Computed values

Indium replacing copper (In_Cu) in CuAl2 (I4/mcm) was studied in RPBE (remark: not checked against measurements), where its formation energy relative to that of In's most stable site (extreme Cu-rich limit, where a native defect costs no energy) equals 1.66 eV, its formation energy relative to that of In's most stable site (extreme Al-rich limit, where a native defect costs no energy) equals 0.53 eV and its formation energy relative to that of In's most stable site (chemical potentials midway between their two extremes) equals 1.09 eV.
Indium replacing silicon (In_Si) in NiSi (Pnma) was studied in r²SCAN (remark: not checked against measurements), where its formation energy relative to that of In's most stable site (extreme Ni-rich limit, where a native defect costs no energy) equals 0.00 eV, its formation energy relative to that of In's most stable site (extreme Si-rich limit, where a native defect costs no energy) equals 0.16 eV and its formation energy relative to that of In's most stable site (chemical potentials midway between their two extremes) equals 0.00 eV.
Indium replacing aluminum (In_Al) in NiAl (Pm-3m) was studied in GGA-PBEsol (remark: not checked against measurements), where its formation energy relative to that of In's most stable site (extreme Ni-rich limit, where a native defect costs no energy) equals 0.00 eV, its formation energy relative to that of In's most stable site (extreme Al-rich limit, where a native defect costs no energy) equals 0.00 eV and its formation energy relative to that of In's most stable site (chemical potentials midway between their two extremes) equals 0.00 eV.
Indium replacing scandium (In_Sc) in Al3Sc (Pm-3m) was studied in GGA-PBEsol (remark: not checked against measurements), where its formation energy relative to that of In's most stable site (extreme Al-rich limit, where a native defect costs no energy) equals 0.45 eV, its formation energy relative to that of In's most stable site (extreme Sc-rich limit, where a native defect costs no energy) equals 3.83 eV and its formation energy relative to that of In's most stable site (chemical potentials midway between their two extremes) equals 2.14 eV.
Within GGA-PBEsol, indium replacing molybdenum (In_Mo) in MoSi2 (I4/mmm) (remark: not checked against measurements; may not be converged with the cell's size) is found to have a formation energy relative to that of In's most stable site (extreme Mo-rich limit, where a native defect costs no energy) of 6.74 eV, a formation energy relative to that of In's most stable site (extreme Si-rich limit, where a native defect costs no energy) of 0.00 eV and a formation energy relative to that of In's most stable site (chemical potentials midway between their two extremes) of 2.43 eV.